DFT results

Task: estimate the HISS result for the H-decorated V_O near the interface of SiO2 on relaxed (unstrained) Si0.5Ge0.5(001) (within non-crystalline SiO2, 0.0 Å from interface no. 1) (remark: one site in one model; shallow levels aren't counted).
Answer: equilibrium trap charge state with the Fermi level at Ev of Si0.5Ge0.5 1 e and stable charge state at the CBM of Si0.5Ge0.5 -1 e

Q: What does r2SCAN meta-GGA give for V_Si near the interface of a pseudomorphic Si0.5Ge0.5 epilayer on Si(001) (Si side of interface 1, d = 3.4 Å) (remark: one site in one model; shallow levels aren't counted; the defect moves or rebonds away from this site)?
A: The equilibrium trap charge state with the Fermi level at Ev of Si0.5Ge0.5 is 0.00 e and the stable charge state at the CBM of Si0.5Ge0.5 is -2 e.